r2SCAN ΔSCF on HSE06 geometries gives an Al atom (bonded to 3 O at 1.69 to 1.72 Å; 2.1 Å from the defect's centre; 4.6 Å into the amorphous Al2O3 from the interface at the Ga face (0001) of Al0.25Ga0.75N) at an O vacancy (charge +2; 4.8 Å into the amorphous Al2O3 from the interface at the Ga face (0001) of Al0.25Ga0.75N) in a stack of Al<sub>2</sub>O<sub>3</sub> on (0001) Al<sub>0.25</sub>Ga<sub>0.75</sub>N (remark: atoms' shifts narrowly missed their lab check; one small model of the interface; the glass has partly ordered; includes a wider rearrangement of the stack; the frozen core made Al's shifts 12% off in test molecules) a core-level Al 2p binding-energy shift (relative to the same atom without the defect) of 1.77 eV.
ωB97M-V//ωB97X-D3(BJ) predicts that the gas-phase dissociation ZnEt(NHtBu) → Zn(NHtBu) + C2H5 (remark: not checked against measurements) has a bond dissociation energy at 0 K of 3.01 eV.
PBEsol on HSE06 geometries gives molybdenum incorporated on the hafnium sublattice in m-hafnium oxide (charge +1, spin 1/2, about C1 symmetry, nucleus: O with 1 Mo at 2.09 Å and 3 Hf at 2.19 to 2.30 Å, 2.09 Å from the atom with the most spin) an isotropic ¹⁷O hyperfine coupling a of 1.02 MHz, an axial ¹⁷O hyperfine coupling b (A∥ = a + 2b) of -5.69 MHz, a quadrupole coupling eQVzz/h of ¹⁷O of -2.66 MHz and a net spin on the atom (in its Voronoi cell) of 0.038 electrons.
a collision-limit estimate on r2SCAN-D4//PBE0-D3(BJ) gives the gas-phase reaction GaHCl2 → GaCl2 + H (remark: not checked against measurements) a log10 of an upper bound on the high-pressure rate constant in s⁻¹ (200 °C) of -17.9, a log10 of an upper bound on the high-pressure rate constant in s⁻¹ (300 °C) of -11.9 and a log10 of an upper bound on the high-pressure rate constant in s⁻¹ (400 °C) of -7.7.
harmonic transition-state theory on RPBE//rev-vdW-DF2 predicts that CH<sub>3</sub>NCNCH<sub>3</sub>* → CH<sub>3</sub>NCNCH<sub>2</sub>* + H* on the Si-terminated CoSi<sub>2</sub>(111) surface has a log10 of the forward rate constant in s⁻¹ (200 °C) of -2.9, a log10 of the forward rate constant in s⁻¹ (300 °C) of -0.1, a log10 of the forward rate constant in s⁻¹ (400 °C) of 1.8, a log10 of the backward rate constant in s⁻¹ (300 °C, per site at unit coverages) of 7.1 and a log10 of the reaction probability per collision from the gas (300 °C) of -8.2.
transition-state theory on HSE06-D3(BJ)//r2SCAN+rVV10 predicts that the etch step (*Si)2GeF2 + HF(g) → (*Si)GeF3 + *SiH (HF breaking the Ge-Si back bond; once the site has reacted with 1 F2) on F-terminated Si<sub>0.5</sub>Ge<sub>0.5</sub>(100)-(2×1) surface with one F per dimer atom (at a site where one Ge atom starts bonded to F at 1.72, F at 1.77, Si at 2.39, Si at 2.40 Å, 1.22 nm² cell) (remark: r2SCAN+rVV10 missed its lab check on barriers; one random arrangement of the alloy) has a log10 of the rate of crossing the barrier in s⁻¹ (from the gas at 1 Torr, per free site, 25 °C) of -23.4, a log10 of the rate of crossing the barrier in s⁻¹ (from the gas at 1 Torr, per free site, 250 °C) of -12.1, a log10 of the rate of crossing the barrier in s⁻¹ (from the gas at 1 Torr, per free site, 600 °C) of -6.0, a log10 of the rate constant of crossing the barrier in s⁻¹ (from the adsorbed state, 25 °C) of -19.8, a log10 of the rate constant of crossing the barrier in s⁻¹ (from the adsorbed state, 250 °C) of -5.9 and a log10 of the rate constant of crossing the barrier in s⁻¹ (from the adsorbed state, 600 °C) of 1.6.
scalar-relativistic r2SCAN gives an isolated pair of neutral Zn and I atoms (lowest electronic state found, the interaction energy over the bare nuclei's repulsion) (remark: not checked against measurements) a screening function (0.7 Å apart) of 0.0230, a screening function (0.8 Å apart) of 0.0160, a screening function (0.9 Å apart) of 0.0109, a screening function (1 Å apart) of 0.00743, a screening function (1.1 Å apart) of 0.00513 and a screening function (1.2 Å apart) of 0.00358.
transition-state theory on HSE06-D3(BJ)//r2SCAN+rVV10 gives the reaction O-H* + ZnCl2 → O-ZnCl* + HCl (first ligand exchange) on hydroxylated rutile SnO2(110), with 4.7 terminal OH and 4.7 bridging OH per nm² (1.29 nm² cell) (remark: r2SCAN+rVV10 missed its lab check on barriers; a higher saddle may lie on the way; sensitive to the slab's thickness; the products lie above the transition state) a log10 of the rate constant of crossing the barrier in s⁻¹ (from the adsorbed state, 100 °C) of -2.9, a log10 of the rate constant of crossing the barrier in s⁻¹ (from the adsorbed state, 200 °C) of 0.3, a log10 of the rate constant of crossing the barrier in s⁻¹ (from the adsorbed state, 300 °C) of 2.4 and a log10 of the rate constant of crossing the barrier in s⁻¹ (from the adsorbed state, 400 °C) of 3.9.